Calculated properties

| Crystal | System | Method | Si-H distance (bond to the leaving group) [Å] | Si-O distance (new bond) [Å] | Angle between the new bond and the bond to the leaving group [degrees] |
|---|---|---|---|---|---|
| first intermediate in the aqueous cleavage of the Si-H bond of SiH3-H by water (helped by NH3) | 3 further explicit waters, etchant at 1 mol/L, associative path; at this point: adduct | B3LYP-D4/C-PCM | 1.567 | 1.959 | 177 |